We ran DFT (r2SCAN) on Cu2HgSiSSe3 [Cm] and found that its mean distance from the Cu site to its 2 nearest neighbours is 2.347 Å.